Calculated properties

tetragonal Ga2Rh2Sr in I4/mmm by r2SCAN => states at the Fermi level 0.26 per eV per atom
orthorhombic GeInTi6 in Amm2 by r2SCAN => quadrupole coupling size (Ge) 9.16 MHz, highest NQR line (Ge) 1.43 MHz